DFT results

Formula  Symmetry  System  Method  Computed band gap [eV]
Hf5PbSe8  C2/m, no. 12  +1% equibiaxial strain in (100)  rVV10  0.00